Computed values

crystal; symmetry; system; functional; result
RhZrHf2; P4/mmm, #123; -1.6% strain applied along the [110] axis; SG4; lowest optical phonon at the zone centre (negative if imaginary) 80.80 cm⁻¹
Ge2Sn3; R3m; +4.5% biaxial strain in the (0001) plane; PBEsol; lowest optical phonon at the zone centre (negative if imaginary) 27.98 cm⁻¹
AuTi2H2; I4/mmm, #139; -; PBEsol; lowest optical phonon at the zone centre (negative if imaginary) 136.6 cm⁻¹
Zr8Ni3Ge; P422; on the lattice of Zr8Si3Ge; PBEsol; lowest optical phonon at the zone centre (negative if imaginary) 63.44 cm⁻¹
PdTi2Si2; Immm, #71; -; PBEsol; lowest optical phonon at the zone centre (negative if imaginary) 148.2 cm⁻¹
GaBaH5; P21, #4; -; r²SCAN; "lowest optical phonon at the zone centre (negative if imaginary) 15.13 cm⁻¹; mean electronic relative permittivity 3.710; long-wavelength refractive index (mean over directions) 1.926"
B4NAs2Sb; I-42m, #121; under 0.5 GPa pressure; r²SCAN; "lowest optical phonon at the zone centre (negative if imaginary) 193.2 cm⁻¹; mean electronic relative permittivity 10.35; long-wavelength refractive index (mean over directions) 3.217"
GaBaSiF; P4/nmm, #129; constrained to the BaAlSiF lattice; PET-MAD-S 1.6 (machine-learned potential); lowest optical phonon at the zone centre (negative if imaginary) 67.92 cm⁻¹
Mg3Zn2O5; C2/m; +1.5% biaxial strain in the (010) plane; r²SCAN; lowest optical phonon at the zone centre (negative if imaginary) 133.5 cm⁻¹
Cd3HgS2Te2; P3m1; +2% uniaxial strain along [0001]; PBEsol; lowest optical phonon at the zone centre (negative if imaginary) 19.80 cm⁻¹
NbTe2Br2; P-1; +4.5% biaxial strain in the (001) plane, other dimensions held; rVV10; lowest optical phonon at the zone centre (negative if imaginary) 44.28 cm⁻¹
Fr2LiScBr2Cl4; I4/mmm; -; PBEsol; "lowest optical phonon at the zone centre (negative if imaginary) 33.41 cm⁻¹; mean electronic relative permittivity 3.470; long-wavelength refractive index (mean over directions) 1.863; birefringence (extraordinary less ordinary index) 0.022"
HfCuLiBr6; R3, #146; +2.25% [1-100]/[0001] shear strain; rVV10; lowest optical phonon at the zone centre (negative if imaginary) 47.69 cm⁻¹
TlAg2; Cm, #8; -; PBEsol; lowest optical phonon at the zone centre (negative if imaginary) 26.31 cm⁻¹
L12 Pd3V; -; -; SevenNet-l3i5 (machine-learned potential); lowest optical phonon at the zone centre (negative if imaginary) 59.36 cm⁻¹
GaCuBa; P-6m2, #187; -; HISS; lowest optical phonon at the zone centre (negative if imaginary) 91.11 cm⁻¹